## Mg2AsN3 (Cmc21), (100) surface
r2SCAN+rVV10 results
ionisation energy: 4.5 eV

## (0001) TlMgAs surface (R-3m, no. 166)
optB86b-vdW results
ionisation energy: 3.5 eV

## (1 3 0) CdBa₂As₂ surface (Cmc2₁, no. 36)
r2SCAN meta-GGA results
ionisation energy: 3.2 eV

## CdGaSbTe (R3m), (11-20) surface
r2SCAN meta-GGA results
ionisation energy: 5.1 eV

## (11-20) Ba₃NaSbO₆ surface (R-3c, no. 167)
r2SCAN meta-GGA results
ionisation energy: 3.5 eV

## (0001) RbGeIO₆ surface (P312, no. 149)
r2SCAN meta-GGA results
ionisation energy: 5.1 eV

## (11-20) 27R-carborundum surface
r2SCAN meta-GGA results
ionisation energy: 5.6 eV
lab value: SiC (cubic, F-43m): ionisation energy = 7 eV (photoemission threshold)

## ZnMoO4 (P2/c), (010) surface
r2SCAN meta-GGA results
ionisation energy: 7.4 eV

## RbSb2Se4 (P-1), (10-1) surface
r2SCAN+rVV10 results
ionisation energy: 4.2 eV

## (0 1 0) In₃AsP₂ surface (Cc, no. 9)
r2SCAN+rVV10 results
ionisation energy: 5.3 eV

## (11-22) SnBaGe₃O₉ surface (P-6c2, no. 188)
r2SCAN meta-GGA results
ionisation energy: 6.7 eV

## KAlTe2 (I4/mcm), (110) surface
r2SCAN+rVV10 results
ionisation energy: 3.4 eV

## (1 1 1) Ti₁₃O₂₂ surface (Cmce, no. 64)
r2SCAN meta-GGA results
ionisation energy: 4.0 eV

## (0 1 0) VCdCuO₄ surface (Cmcm, no. 63)
DFT (PBEsol) results
ionisation energy: 5.7 eV

## Sc3GaO6 (R-3), (21-34) surface
r2SCAN meta-GGA results
ionisation energy: 5.7 eV

## (1 0 0) Zn₂CdS₃ surface (Cmc2₁, no. 36)
r2SCAN meta-GGA results
ionisation energy: 6.5 eV

## (1 0 1) C₆H₅N₃ surface (P2₁/m, no. 11)
r2SCAN meta-GGA results
ionisation energy: 5.7 eV

## NaZn(SO4)F (C2/c), (100) surface
r2SCAN+U results
ionisation energy: 7.6 eV

## (21-34) TiSc₃O₆ surface (R-3, no. 148)
r2SCAN+rVV10 results
ionisation energy: 2.5 eV

## (1 0 -1) KSbP₂S₆ surface (P2₁, no. 4)
r2SCAN+rVV10 results
ionisation energy: 6.2 eV

## (0001) SnCs₂Sb₂S₆ surface (P-3, no. 147)
r2SCAN meta-GGA results
ionisation energy: 3.5 eV

## (0 1 0) wolframite indium orthotantalate surface (P2/c, no. 13)
r2SCAN meta-GGA results
ionisation energy: 7.3 eV

## (1 1 -1) ZnC₆O₈N₂·2H₂O surface (C2/c, no. 15)
r2SCAN+rVV10 results
ionisation energy: 6.9 eV

## (1 0 0) RhBiTe surface (P2₁3, no. 198)
r2SCAN meta-GGA results
ionisation energy: 4.7 eV

## (0001) magnesium thioaluminate surface (R-3m, no. 166)
r2SCAN+rVV10 results
ionisation energy: 5.6 eV

## (1 1 0) TiHf₂O₆ surface (P4₂/mnm, no. 136)
r2SCAN meta-GGA results
ionisation energy: 7.8 eV

## (2 1 0) Ga₂BaAs₂ surface (P2/m, no. 10)
r2SCAN meta-GGA results
ionisation energy: 3.4 eV

## (0 1 0) wurtz-stannite CdLi₂GeS₄ surface
r2SCAN meta-GGA results
ionisation energy: 6.3 eV

## (0 1 0) wolframite nickel tungsten oxide surface
r2SCAN+U+rVV10 results
ionisation energy: 6.9 eV

## (11-20) LiNbO3-type magnesium metastannate surface
r2SCAN meta-GGA results
ionisation energy: 7.0 eV

## (0 1 0) wurtz-stannite CdAg₂GeS₄ surface
r2SCAN+rVV10 results
ionisation energy: 5.7 eV

## (0 1 0) Al₄CdP₄Se surface (Cm, no. 8)
r2SCAN+rVV10 results
ionisation energy: 5.9 eV